DFT results

compound	system	method	remark	log10 of the uptake rate on Cu(111) over that on SiO2 (150 °C)	log10 of the uptake rate on Cu(111) over that on SiO2 (250 °C)	log10 of the uptake rate on Cu(111) over that on SiO2 (350 °C)
pristine Cu(111) compared to a-SiO$_{2}$ with a surface OH density of 4.1 per nm²	initial uptake of tetrakis(dimethylamido)molybdenum with no inhibitor, precursor at 10 Pa	transition-state theory on optB88-vdW//r2SCAN+rVV10 (no better than guessing on published processes)	r2SCAN+rVV10 missed its lab check on sticking probabilities; first steps on ideal surfaces, not a film's selectivity; one patch of a glass that a learned potential made; the slab has a lower form; this approach missed its lab check on selectivity; uptake on Cu(111) may be too high; uptake on SiO2 may be too high	-0.1	-1.2	-2.3